Y3In2Al3N8 [Cm] by GGA-PBEsol => average volume per atom 12 Å^3/atom
MgMnSe2 [P-4m2], at 1 GPa by r2SCANh => max. atomic spin moment m_s 4.406 μB
Ba2PbHfO6 [P4/mmm] by GGA-PBE (remark: doubtful) => m_e* 0.25 m0
Ti3SiO8 [C2/m], +1.6% biaxial strain in the (001) plane by GFN1-xTB (tight binding) => average volume per atom 9 Å^3/atom
Li2LaPb [Fm-3m, No. 225] by PET-OMat-S (machine-learned potential) => bulk modulus B_0 37 GPa
Bi2AlFeO6 [R3, No. 146], [0001] axis strained uniaxially by +1.5% by WC (remark: not the ground state) => computed band gap E_g 0.9 eV
BaCaSb4O12 [P-31m, No. 162], (0001)-plane biaxial strain: +1.6% by GGA-PBE => computed direct band gap 2.799 eV
4H-SiC [P63mc, No. 186] by TPSS (remark: doubtful: it includes the strain energy of another functional's geometry) => relative energy vs. the R3m polymorph -0.76 meV/atom
CdI2-type MgI2 [P-3m1] by PBE+D4 => elastic stiffness coefficient c33 21.98 GPa, elastic stiffness coefficient c44 5.67 GPa, Poisson's ratio (Voigt–Reuss–Hill average) 0.253
ice VIII (H2O) [I41/amd], -1% biaxial strain in the (001) plane by GW (G0W0@PBE) => computed direct band gap 8.913 eV [experiment: unstrained H2O (ice, P63/mmc): optical gap = 7.4 eV (ultraviolet absorption edge)]
PdNi3Al4 [P4/mmm, No. 123] by r²SCAN => crystallographic density D_x 6.560 g/cc, mean distance to the closest neighbouring atom 2.504 Å, cell parameter a 2.886 Å, cell parameter along the c axis 11.87 Å, ⟨d⟩ from the Pd site to its 14 NNs 2.774 Å
BaSrZrNbO6 [F-43m, No. 216] by r²SCAN => crystallographic density D_x 5.981 g/cc, mean distance to the closest neighbouring atom 2.209 Å, cell parameter a 8.247 Å, ⟨d⟩ from the Nb site to its 6 NNs 2.023 Å
AuGaTe2 [P4/nmm, No. 129] by GGA-PBE => average volume per atom 25 Å^3/atom
Cu7MnAs4 [P-42m, No. 111], at 1 GPa by GGA-PBE => cell parameter a 5.959 Å, cell parameter along the c axis 5.570 Å, crystallographic density D_x 6.712 g/cc, mean distance to the closest neighbouring atom 2.383 Å
SnSiO4 [Cmmm, No. 65], (010)-plane biaxial strain: -1.2% by revTPSS => E_strain 7.778 meV/atom, mean in-plane stress σ_∥ (positive = tensile) -9.309 GPa
SrCaNCl [R3m, No. 160], (0001)-plane biaxial strain: +1.2% by GGA-PBE => static ε_r 16